Compound  Space group  Method  Shear modulus [GPa]  Young's modulus [GPa]
Hf2Al3  Fdd2  PBEsol  73  182